DFT results

We ran r²SCAN+rVV10 on the reaction O-H* + HfCl4 → O-HfCl3* + HCl at a full inhibitor layer of pyrrole (bound by pyrrole + OH* → C4H4N* + H2O; 3.3 per nm²), less one molecule per cell, on amorphous HfO2 with 6.7 OH per nm² (1.19 nm² cell) (remark: one patch of a glass that a learned potential made) and found that its reacting H-Cl distance at the transition state is 1.35 Å, its reacting Hf-O distance at the transition state is 1.95 Å, its reacting O-H distance at the transition state is 1.64 Å and its reacting Hf-Cl distance at the transition state is 2.88 Å.

We ran r²SCAN+rVV10 on EtSH adsorbed on chlorinated rutile TiO2(110), with 2.6 terminal Cl and 2.6 bridging Cl per nm² (adsorbed as the whole molecule, 0.87 per square nanometre) and found that its shortest bond from adsorbate S to surface Ti is 2.66 Å and its shortest hydrogen bond (S-H···O, from the adsorbate's H to the acceptor) is 2.29 Å.

When silicon replacing nitrogen in hexagonal GaN (overall spin moment 1 μB when the defect charge is +2, 2 μB when it is +1, metastable arrangement when it is +2) is calculated with HISS (remark: one charge is never the lowest (negative U); the same atoms are lower as another defect; this method missed its lab check), the transition level above valence band (+2/+1) is 0.66 eV and the transition level below conduction band (+2/+1) is 3.39 eV. Experiment gives GaN (P63mc) a defect level below the conduction band of 30.4 meV (for Si, donor, from 1s-2p transition at zero field, magneto-optical absorption) and a defect level below the conduction band of 29 meV (for Si, donor, from zero-field 1s-2p transition energy taken as 3/4 of binding energy, magneto-optical 1s-2p+ absorption).

We ran r²SCAN+rVV10 on the reaction [C5H9O2]* + MoO2Cl2 → Cl* + [C5H9O2]MoO2Cl* at a full inhibitor layer of pivalic acid (bound by tBuCOOH + OH* → C5H9O2* + H2O; 3.6 per nm²) on amorphous Al2O3 with 7.2 OH per nm² (1.11 nm² cell) (remark: not checked against measurements; one patch of a glass that a learned potential made; the slab has a lower form) and found that its reaction energy (from the separated reactants to the adsorbed products) is 0.73 eV.

We ran r²SCAN+rVV10 on the reaction HfCl4 → HfCl3* + Cl* at a full inhibitor layer of 1-hexene (bound by BuCHCH2 → C6H11* + ½ H2; 3.4 per nm²), less one molecule per cell, on bare W(110) (1.48 nm² cell) (remark: not checked against measurements; the inhibitors move aside, over an unknown barrier) and found that its reaction energy (from the separated reactants to the adsorbed products) is -1.52 eV.

When the (202̄5) twin grain boundary in WC-structured MoP is calculated with r2SCAN meta-GGA (remark: a lower structure may exist; may depend on the cell's size), the shortest Mo-Mo distance is 2.59 Å, the shortest Mo-P distance is 2.38 Å and the shortest P-P distance is 3.00 Å.

We ran harmonic transition-state theory on optB88-vdW//rev-vdW-DF2 on the reaction Mo(C6H6)(CO)* → Mo(CO)* + C6H6* on Mo(110) (remark: the same calculation in rev-vdW-DF2 missed its lab check on barriers; close to its periodic image, so may depend on the cell's size) and found that its log10 of the forward rate constant in s⁻¹ (200 °C) is 5.9, its log10 of the forward rate constant in s⁻¹ (300 °C) is 7.2, its log10 of the forward rate constant in s⁻¹ (400 °C) is 8.1 and its log10 of the backward rate constant in s⁻¹ (300 °C, per site at unit coverages) is 10.0.

We ran HSE06 hybrid DFT on O on C's site next to a vacancy of Si in 3C-SiC in F-43m (3C polytype, charge 0, spin 1, about C3v symmetry, nucleus: Si with 4 C at 1.88 to 1.89 Å, 4.65 Å from the atom with the most spin, mean of 3 alike) and found that its net spin on the atom (in its Voronoi cell) is 0.003 electrons, its net p spin on the atom (in its PAW sphere) is 0.002 electrons and its net d spin on the atom (in its PAW sphere) is 0.001 electrons.

When titanium replacing aluminum in monoclinic ordered Ga₀.₁₂₅Al₀.₈₇₅N in Cm, monoclinic (ordered alloy, Wyckoff position 4b, coordinated by 4 N at an average distance of 1.89 Å) is calculated with r2SCAN meta-GGA (remark: the spin is unsure), the unpaired electrons (charge +1) is 0.0, the unpaired electrons (charge 0) is 1, the unpaired electrons (charge -1) is 2, the local moment on the Ti atom (charge 0, in its PAW sphere) is 0.84 μB and the local moment on the Ti atom (charge -1, in its PAW sphere) is 1.49 μB.

We ran rev-vdW-DF2 on an adlayer of NH2 on Si-terminated Mo3Si(110) (1.35 nm² cell) (remark: the surface itself rearranges) and found that its work function (11.8 per nm²) is 2.37 eV, its mean Bader charge per adsorbate (11.8 per nm²) is -0.70 e, its work function (14.8 per nm²) is 2.54 eV and its mean Bader charge per adsorbate (14.8 per nm²) is -0.77 e.

When NH₃ adlayer on the Ni/Si-terminated NiSi(111) surface (surface cell area 1.16 nm²) is calculated with r²SCAN+rVV10//rev-vdW-DF2 (remark: not checked against measurements; at best metastable in rev-vdW-DF2), the mean adsorption energy per adsorbate (negative if bound) (3.5 per nm²) is -0.91 eV, the mean adsorption energy per adsorbate (negative if bound) (4.3 per nm²) is -0.73 eV and the mean adsorption energy per adsorbate (negative if bound) (5.2 per nm²) is -0.55 eV.

We ran rev-vdW-DF2 on the reaction AlF* → Al* + F* on the Al/Co-terminated CoAl(110) surface (remark: this method puts whole depositions too far uphill) and found that its reaction energy (each species adsorbed separately) is 1.36 eV.

We ran PBEsol ΔSCF on r²SCAN+rVV10 geometries on a C atom (bonded to O and 2 C, and to Ru of the surface) of intact adsorbed hexafluoroacetylacetone (enol) on (0001) face of ruthenium with 25% of its hcp hollows filled by oxygen in a 2×2 superstructure (areal coverage of 0.99 per square nanometer) (remark: its lab check passed, but had no case like this) and found that its core-level C 1s binding energy (from the Fermi level, calibrated to one measured line) is 285.58 eV.

When gaseous AlMe3(AsH3) (name: (arsine)trimethylaluminium) is calculated with r²SCAN-D4//ωB97X-D3(BJ) (remark: not checked against measurements), the vertical ionization energy is 8.74 eV, the adiabatic ionization energy is 8.00 eV, the adiabatic electron affinity (the anion is in loosely held pieces) is 0.55 eV and the anion vertical detachment energy (the anion is in loosely held pieces) is 2.66 eV.

We ran r²SCAN+rVV10 on Y,Ga-codoped m-ZrO₂ (P21/c), 3.12% Y and 3.12% Ga per cation site, compensating V_O on 1.56% of O sites (zero pressure, one Zr₃₀YGaO₆₃ SQS) (remark: not checked against measurements) and found that its shortest edge of the pseudocubic cell is 5.140 Å, its middle edge of the pseudocubic cell is 5.220 Å and its longest edge of the pseudocubic cell is 5.305 Å.

We ran ωB97M-V//r²SCAN+rVV10 with a CCSD(T) cluster correction on the reaction ethanedithiol → C2H5S2* + H* (by S-H scission, opening one of the surface's Si-O bonds; ethanedithiol = 1,2-ethanedithiol) on model SiOCH: methylated a-SiO₂, 2.8 Si-CH₃ nm⁻², 1.4 OH nm⁻² (1.45 nm² supercell) (remark: r2SCAN+rVV10 missed its lab check on barriers; one patch of a glass that a learned potential made; the slab may have a lower form) and found that its transition-state energy (relative to the separated reactants) is 0.87 eV.

We ran PBE0-D3(BJ)//ωB97X-D3(BJ) on the gas-phase dissociative electron attachment e⁻ + TaO(OMe)2 → Ta(OMe)2 + O⁻ (remark: not checked against measurements; a ground state's spin is unsure) and found that its thermochemical threshold energy at 0 K is 6.37 eV.

When Al(N(CH3)2)(EtCp) adsorbed on Al/Ir-terminated IrAl(110) is calculated with rev-vdW-DF2 (remark: this method missed its lab check), the formation energy (against Al(s), CH4(g), NH3(g) and H2(g)) is 5.35 eV.

We ran r2SCAN meta-GGA on an O atom (bonded to 4 In; 3.74 Å from the defect) at interstitial H (charge -1; as a hydroxyl; nearest metals In at 2.4 Å, In at 2.5 Å, In at 2.5 Å, In at 2.6 Å and In at 3.1 Å) in amorphous In-Ga-Zn oxide (In:Ga:Zn = 10:1:1) (remark: not checked against measurements; a learned potential made the glass; it may ionize in a larger cell; metals trap two of the electrons, and in HSE06 such forms are almost never as stable as charge +1; includes a lasting rearrangement of the glass; without the cell's charged background, about 0.2 eV higher per unit of positive charge; with the core hole its sign may differ) and found that its initial-state O 1s binding-energy shift (relative to its element's mean in the defect-free film) is -0.18 eV and its initial-state O 1s binding-energy shift (relative to the same atom without the defect) is 0.14 eV.

When a Zn atom (bonded to 4 O at 1.86 to 2.15 Å) in amorphous In-Ga-Zn oxide (In:Ga:Zn = 2:2:1) (defect-free, quenched sample 8) is calculated with r2SCAN meta-GGA (remark: such values missed their lab check; a learned potential made the glass), the quadrupole coupling C_Q of ⁶⁷Zn is 30.9 MHz and the field-gradient asymmetry η is 0.72.

When the gas-phase reaction ZrF(OH)3 → Zr(OH)3 + F is calculated with r²SCAN-D4//PBE0-D3(BJ) (remark: not checked against measurements), the bond dissociation enthalpy at 298 K is 643.9 kJ/mol.

We ran scalar-relativistic ωB97M-V on an isolated pair of neutral Cr and Mo atoms (lowest electronic state found, head-on collision, by centre-of-mass energy) (remark: not checked against measurements) and found that its distance of closest approach (at 1000 eV) is 0.589 Å and its distance of closest approach (at 3000 eV) is 0.4076 Å.

When the gas-phase reaction HfCl2(OiPr)2 → HfCl(OiPr)2 + Cl is calculated with a collision-limit estimate on r²SCAN-D4//PBE0-D3(BJ) (remark: not checked against measurements), the log10 of an upper bound on the high-pressure rate constant in s⁻¹ (200 °C) is -39.8, the log10 of an upper bound on the high-pressure rate constant in s⁻¹ (300 °C) is -29.9 and the log10 of an upper bound on the high-pressure rate constant in s⁻¹ (400 °C) is -23.0.

We ran rev-vdW-DF2 on a cluster of 2 W atoms on a single layer of 1T-PtSe₂ (non-reacted adsorption configuration) (remark: the same calculation in r2SCAN+rVV10 missed its lab check; rests on an intact structure that is metastable against reacting with the surface; the flat form isn't level) and found that its energy of the heaped or upright form less the flat-lying form is 0.38 eV.